{"compound": "HfS₂:N (space group P-3m1) with N substituting 2.08% of S, [N_S] = 6.2×10²⁰ cm⁻³", "system": "bulk layered crystal, periodic array of neutral dopants, at the undoped r2SCAN+rVV10 lattice, no spin-orbit coupling", "method": "TASK on r²SCAN+rVV10 geometries", "remark": "the same calculation in HSE06 missed its lab check", "optical mass for E ∥ c in the rigid-band model of the undoped crystal at matched hole density [m0]": 0.439, "optical (conductivity) effective mass of holes normal to the c axis (undoped host, RBA, same carrier density) [m0]": 1.97}
{"compound": "4H-SiC (P63mc) with Bi on 1.56% of the C sites (7.6×10²⁰ cm⁻³)", "system": "periodic array of neutral dopants, site beside 4 Si (hexagonal), at the undoped r2SCAN lattice, site symmetry 3m, no spin-orbit coupling", "method": "HSE06 on r²SCAN geometries", "remark": "this method missed its lab check; another form is close in energy, and other methods may prefer it", "conductivity effective mass along c (pristine host, rigid-band model, same electron density) [m0]": 0.559, "rigid-band optical mass m*_opt perpendicular to c of the undoped crystal at matched electron density [m0]": 0.364}
{"compound": "rutile GeO₂ (P42/mnm) with F/(F+O) = 3.12% (2.2×10²¹ cm⁻³)", "system": "periodic array of neutral dopants, at the undoped r2SCAN lattice, no spin-orbit coupling", "method": "LAK on r²SCAN geometries", "remark": "the same calculation in HSE06 missed its lab check", "conductivity effective mass along c (pristine host, rigid-band model, same electron density) [m0]": 0.488, "rigid-band optical mass m*_opt perpendicular to c of the undoped crystal at matched electron density [m0]": 0.592}
{"compound": "Si-doped α-Ga₂O₃ (R-3c) with 6.25% of the Ga sites substituted (2.6×10²¹ cm⁻³)", "system": "periodic array of neutral dopants, at the undoped r2SCAN lattice, no spin-orbit coupling", "method": "TASK on r²SCAN geometries", "remark": "the same calculation in HSE06 missed its lab check", "conductivity effective mass along c (pristine host, rigid-band model, same electron density) [m0]": 0.567, "rigid-band optical mass m*_opt perpendicular to c of the undoped crystal at matched electron density [m0]": 0.526}
{"compound": "Cl:CdSe in the wurtzite (P6₃mc) structure at [Cl] = 2.4×10²⁰ cm⁻³, i.e. 1.39% of the Se sites", "system": "periodic array of neutral dopants, at the undoped r2SCAN+rVV10 lattice, no spin-orbit coupling", "method": "TASK on r²SCAN geometries", "remark": "the same calculation in HSE06 missed its lab check", "conductivity effective mass along c (pristine host, rigid-band model, same electron density) [m0]": 0.252, "rigid-band optical mass m*_opt perpendicular to c of the undoped crystal at matched electron density [m0]": 0.288}
{"compound": "Si_Ga-substituted α-Ga₂O₃ (R-3c) at an Si fraction of 1.56% on the Ga site, 6.5×10²⁰ cm⁻³", "system": "periodic array of neutral dopants, at the undoped r2SCAN lattice, no spin-orbit coupling", "method": "DFT (r2SCAN)", "remark": "the same calculation in HSE06 missed its lab check", "conductivity effective mass along c (pristine host, rigid-band model, same electron density) [m0]": 0.385, "rigid-band optical mass m*_opt perpendicular to c of the undoped crystal at matched electron density [m0]": 0.368}
{"compound": "Re-doped 2H-MoS₂ (P63/mmc) with 3.12% of Mo sites substituted (5.8×10²⁰ cm⁻³)", "system": "bulk layered crystal, periodic array of neutral dopants, at the undoped r2SCAN+rVV10 lattice, no spin-orbit coupling", "method": "LAK on r²SCAN+rVV10 geometries", "remark": "the same calculation in HSE06 missed its lab check", "conductivity effective mass along c (pristine host, rigid-band model, same electron density) [m0]": 1.07, "rigid-band optical mass m*_opt perpendicular to c of the undoped crystal at matched electron density [m0]": 0.615}
{"compound": "InGaZnO4 (R3m) with Zr on 4% of the Zn sites (4.9×10²⁰ cm⁻³)", "system": "crystal with Ga and Zn in separate layers, periodic array of neutral dopants, at the undoped r2SCAN lattice, no spin-orbit coupling", "method": "LAK on r²SCAN geometries", "remark": "the same calculation in HSE06 missed its lab check", "conductivity effective mass along c (pristine host, rigid-band model, same electron density) [m0]": 0.426, "rigid-band optical mass m*_opt perpendicular to c of the undoped crystal at matched electron density [m0]": 0.412}
{"compound": "InGaZnO4 (R3m) with Lu on 11.1% of the Zn sites (1.4×10²¹ cm⁻³)", "system": "crystal with Ga and Zn in separate layers, periodic array of neutral dopants, at the undoped r2SCAN lattice, no spin-orbit coupling", "method": "TASK on r²SCAN geometries", "remark": "the same calculation in HSE06 missed its lab check", "conductivity effective mass along c (pristine host, rigid-band model, same electron density) [m0]": 0.557, "rigid-band optical mass m*_opt perpendicular to c of the undoped crystal at matched electron density [m0]": 0.444}
{"compound": "heavily hafnium-doped GaN (P63mc, 6.25% of the gallium replaced, 2.7×10²¹ dopant atoms/cm³)", "system": "periodic array of neutral dopants, at the undoped r2SCAN lattice, no spin-orbit coupling", "method": "LAK on r²SCAN geometries", "remark": "the same calculation in HSE06 missed its lab check", "conductivity effective mass along c (pristine host, rigid-band model, same electron density) [m0]": 0.583, "rigid-band optical mass m*_opt perpendicular to c of the undoped crystal at matched electron density [m0]": 0.649}
{"compound": "Zn₂SnO₄ (P₄₁₂₂) with substitutional In_Zn on 3.12% of Zn sites, 7.7×10²⁰ /cm³", "system": "periodic array of neutral dopants, site beside 6 O, at the undoped r2SCAN lattice, site symmetry 2, no spin-orbit coupling", "method": "DFT (r2SCAN)", "remark": "the same calculation in HSE06 missed its lab check; another form is close in energy, and other methods may prefer it", "conductivity effective mass along c (pristine host, rigid-band model, same electron density) [m0]": 0.403, "rigid-band optical mass m*_opt perpendicular to c of the undoped crystal at matched electron density [m0]": 0.397}